[r²SCAN] La2Ni2In (Pbam, No. 55), As in dilute solid solution (remark: it replaces Ni; with a chemical potential of -0.35 eV for the replaced atom): heat of solution from its element = -2.47 eV
[r²SCAN] Ta3GaC2 (P63/mmc), dilute Cu solute (remark: it replaces Ga; with a chemical potential of -0.29 eV for the replaced atom): heat of solution from its element = 0.72 eV
[r²SCAN] CaF2-type cobalt disilicide, Se in dilute solid solution (remark: it replaces Si; with a chemical potential of -0.25 eV for the replaced atom): heat of solution from its element = 1.11 eV
[r²SCAN] WFe2 Laves phase, Sn in dilute solid solution (remark: it replaces W; with a chemical potential of 0.0 eV for the replaced atom): heat of solution from its element = 0.21 eV
[r²SCAN] LuPt2Si (Pnma), dilute As solute (remark: it replaces Si; with a chemical potential of -1.17 eV for the replaced atom): heat of solution from its element = -0.26 eV
[r²SCAN] Mo2C (Pbcn), dilute V solute on Mo's site (remark: with a chemical potential of -0.08 eV for the replaced atom): heat of solution from its element = -0.84 eV
[r²SCAN] W (Pm-3n), dilute Cu solute (remark: it replaces W): heat of solution from its element = 1.18 eV, change of volume = -4.9 Å³ per solute atom, strongest binding with a neighbouring vacancy = 0.13 eV
[r²SCAN] Ca2RhCu3 (R-3m, No. 166), Co in dilute solid solution (remark: it replaces Cu; with a chemical potential of -0.16 eV for the replaced atom): heat of solution from its element = 0.44 eV
[r²SCAN] fcc gold, Ge in dilute solid solution (remark: it replaces Au): heat of solution from its element = 0.65 eV, heat of solution at saturation = 0.65 eV, change of volume = 0.8 Å³ per solute atom, strongest binding with a neighbouring vacancy = 0.13 eV
[r²SCAN] Mo9Se11 (P63/m), dilute Al solute (remark: it replaces Mo; with a chemical potential of 0.0 eV for the replaced atom): heat of solution from its element = 0.16 eV
[r²SCAN] epsilon-diiron nitride, Ni in dilute solid solution (remark: it replaces Fe; with a chemical potential of -0.04 eV for the replaced atom): heat of solution from its element = 0.12 eV
[r²SCAN] T1-pentamolybdenum trisilicide, Cr in dilute solid solution (remark: it replaces Mo; with a chemical potential of -0.31 eV for the replaced atom): heat of solution from its element = -0.16 eV
[r²SCAN] Bi2Ir2O7 (Fd-3m), dilute Co solute (remark: it replaces Bi; with a chemical potential of -1.61 eV for the replaced atom): heat of solution from its element = -1.67 eV
[r²SCAN] WMo (Fd-3m, No. 227), Si in dilute solid solution (remark: it replaces W; with a chemical potential of 0.0 eV for the replaced atom): heat of solution from its element = -0.07 eV
[r²SCAN] CoPt3 (Pm-3m), dilute Mn solute (remark: it replaces Co; with a chemical potential of -0.44 eV for the replaced atom): heat of solution from its element = -1.87 eV
[r²SCAN] Mn3IrGe (P213, No. 198), W in dilute solid solution (remark: it replaces Mn; with a chemical potential of -0.2 eV for the replaced atom): heat of solution from its element = 0.99 eV